Simulation summary

Crystal, Symmetry, Method, Mean interatomic distance between bismuth and its 4 nearest neighbouring atoms [Å]
Ni4Bi3AsP4, #1, DFT (PBEsol), 2.656